DFT results

Ti2IrTe6 (C2/m); r²SCAN+rVV10; principal EFG component V_zz at the Ti site -4.26 ×10²¹ V/m²; η of the EFG at Ti 0.28; abs(C_Q) for Ti 25.4 MHz; highest pure quadrupole resonance frequency of titanium 5.41 MHz
PdAu5Zn4 (P4/mmm); DFT-r2SCAN; average Bader volume of Pd 15.6 Å3; average Bader volume of Au 19.4 Å3; average Bader volume of Zn 11.1 Å3
BaCaAs2 (P-62m); r²SCAN+rVV10; energy offset between the first and second valence bands 0.00 eV
CaMnTi2N4 (Cmcm); DFT-r2SCAN; resistivity–mean free path product along the worst axis 57.3 ×10⁻¹⁶ Ω m²
YAg5Te4 (Immm); DFT-HSE06; theoretical band gap 0.73 eV
Sc5ZnSn3 (P63/mcm); DFT-r2SCAN; average Bader charge of Sc 1.40 e; average Bader charge of Zn -0.98 e; average Bader charge of Sn -2.01 e
HfTiZn (I4mm); DFT-r2SCAN; average imaginary part of the interband relative permittivity (800–2500 nm) 23
TiPdGe (Pnma); DFT-r2SCAN (remark: metallic, and in good metals electrons carry most of the heat); Pugh's ductility index (B/G) 2.18; P-wave velocity V_P 5.72 km/s; shear-wave speed c_s 3.05 km/s; v_m 3.41 km/s; Debye temperature T_D 407 K; minimum lattice contribution to the thermal conductivity 1.1 W/mK
CePdAl (P-62m); DFT-r2SCAN; free-carrier plasma frequency 2.59 eV; Fermi velocity v_F (rms) 2.08 ×10⁵ m/s; product of electrical resistivity ρ and carrier mean free path λ 19.9 ×10⁻¹⁶ Ω m²; plasma frequency along the direction where it is lowest 2.17 eV; maximum plasma frequency 3.28 eV; ρ_0λ along the best axis 12.4 ×10⁻¹⁶ Ω m²
KNaGdTaO5 (P4/nmm); DFT-r2SCAN; hole effective mass in the ab plane 0.94 mₑ
Na3MoH8 (I-42m); r²SCAN shifted to the HSE06 gap; ordinary refractive index at 589 nm 1.88; index of refraction along c at a wavelength of 589 nm 1.87
C8H8CoN4O2S2 (P21/c); r²SCAN+rVV10; bulk modulus 21 GPa